DFT results

the study of a defect in HSE06 (with r²SCAN+rVV10's lattice and size correction) predicts that an interstitial H atom (H_i) in palladium selenite (PdSeO3) in P2_1/m, #11 has a HSE06 defect acceptor level above the VBM of 2.63 eV, an ionisation energy of the defect's deepest level with respect to the nearer band edge (HSE06) of 1.22 eV, an interstitial H donor level below the CBM (HSE06) of 1.73 eV and a formation energy of interstitial H⁺ at the valence band maximum (HSE06, relative to H2 gas) of -0.27 eV.

the study of a defect in HSE06 (with r²SCAN's lattice and size correction) gives Ga on Mg's site in MgScReN4 in R3 a HSE06 defect acceptor level above the VBM of 3.21 eV, an ionisation energy of the defect's deepest level with respect to the nearer band edge (HSE06) of 0.64 eV and a gallium donor binding energy below the conduction band edge with the HSE06 hybrid functional of 0.64 eV.

the study of a defect in HSE06 (with r²SCAN's lattice and size correction) gives a Li-for-Zn substitution (Li_Zn) in CuZn14Al9V8N32 in P1, #1 a HSE06 defect acceptor level above the VBM of 0.66 eV and an ionisation energy of the defect's deepest level with respect to the nearer band edge (HSE06) of 0.66 eV.

the study of a defect in HSE06 (with r²SCAN+rVV10's lattice and size correction) predicts that I on Te's site in Te7O6F30 in P-1 has a HSE06 defect acceptor level above the VBM of 3.48 eV, an ionisation energy of the defect's deepest level with respect to the nearer band edge (HSE06) of 2.15 eV and an impurity donor depth below the bottom of the conduction band with the HSE06 hybrid functional of 2.15 eV.

the study of a defect in HSE06 (in r²SCAN's lattice) predicts that a Si-for-Al substitution (Si_Al) in Al2HfO5 in Cmcm, #63 has a HSE06 defect acceptor level above the VBM of 5.55 eV, an ionisation energy of the defect's deepest level with respect to the nearer band edge (HSE06) of 1.30 eV and an impurity donor depth below the bottom of the conduction band with the HSE06 hybrid functional of 1.30 eV.

the study of a defect in HSE06 (with r²SCAN+rVV10's lattice and size correction) predicts that a Mg-for-Al substitution (Mg_Al) in AlGeTe in R-3m, #166 has a HSE06 defect acceptor level above the VBM of 0.08 eV and an ionisation energy of the defect's deepest level with respect to the nearer band edge (HSE06) of 0.08 eV.

the study of a defect in HSE06 (with r²SCAN+rVV10's lattice and size correction) gives a F-for-S substitution (F_S) in Mg4Sc5In3S16 in R-3m, #166 a HSE06 defect acceptor level above the VBM of 2.67 eV, an ionisation energy of the defect's deepest level with respect to the nearer band edge (HSE06) of 0.20 eV and a fluorine donor binding energy below the conduction band edge with the HSE06 hybrid functional of 0.20 eV.